{"formula": "RhCuAl4", "sg": "I422", "case": "zinc replacing aluminum (Zn_Al), sublattice concentration 1/16", "xc": "MS2", "near-Fermi-level density of states (DOS, window half-width ≈ 0.4 eV) [states/eV per atom]": 0.415}